Compound, Symmetry, System, Method, Acceptor level position above E_v [eV], Distance of the deepest charge transition level from the closer band edge [eV]
HgAg2SiTe2Se2, #5, Si-site In, "r²SCAN+rVV10, against HSE06's band edges", 0.03, 0.03